monoclinic HfO2 in P21/c, Au on Hf's site, net spin 0 μB at charge -3 and 1 μB at charge -4
functional: DFT-HSE06
remark: it has rearranged away from the named sites; one charge is never the lowest (negative U); the host also self-traps holes; from an extrapolated curve; such barriers missed their lab check, and real ones can be far lower
Marcus barrier for valence-band hole capture by the -4 charge state: 2.06 eV